Calculated properties

Formula, Space group, Case, Theory, Remark, E_surf [J m-2]
Mg4PdAl, I422, "(100)-oriented surface, slab thickness = 10.1 Å", r2SCAN+rVV10, doubtful: it includes the strain energy of another functional's geometry, 1.09